{"formula": "reactant-side complex (gas-phase oxidative addition, Pt(CH₃)₂ + N₂H₄ → Pt(CH₃)₂(NH₂)₂)", "case": "spin multiplicity 1", "xc": "r²SCAN-D4//ωB97X-D3(BJ)", "remark": "not checked against measurements", "enthalpy at 298 K relative to the separated reactants [kJ/mol]": -99.3}